{"formula": "MgYScHfO6", "sg": "R3, no. 146", "case": "-1.2% biaxial strain in the (0001) plane", "xc": "r2SCAN meta-GGA", "calculated band gap Eg [eV]": 5.19}